Calculated properties

Within PBE+D3(BJ), sinoite (Si2N2O) (at 12 gigapascals) is found to have an average electron effective mass of 0.50 m_e. Within PBEsol, zinc-blende TiC in F-43m is found to have an average electron effective mass of 0.51 m_e. β-Li3Sb (uniaxial [110] strain of +1.6%) was studied in PBEsol+D3, where its average electron effective mass equals 0.36 m_e. Within PBE, Ga3P2Sb in I-4m2 is found to have an average electron effective mass of 0.04 m_e. Within PBEsol, TiSiC2 in P3m1 (uniaxial [11-20] strain of +1.5%) is found to have an average electron effective mass of 0.25 m_e. Within PBEsol, antifluorite K2Te (uniaxial [001] strain of -1%) is found to have an average electron effective mass of 0.29 m_e. PbCdSe2 in R-3m was studied in TPSS, where its average electron effective mass equals 0.20 m_e. PbZnS2 in P-4m2 was studied in GLLB-SC, where its average electron effective mass equals 0.37 m_e. Within PBEsol, YScN2 in P3m1 (at the lattice parameters of YAlN2) is found to have an average electron effective mass of 0.59 m_e. Ag2AlInTe4 in I-4 was studied in LDA, where its average electron effective mass equals 0.06 m_e. iron pyrite (FeS2) (at 15 gigapascals) was studied in PBEsol (remark: doubtful: the gap is so narrow that the bands may be inverted), where its average electron effective mass equals 0.31 m_e. Within WC, CuAu-ordered GaAlN2 in P-4m2 is found to have an average electron effective mass of 0.25 m_e.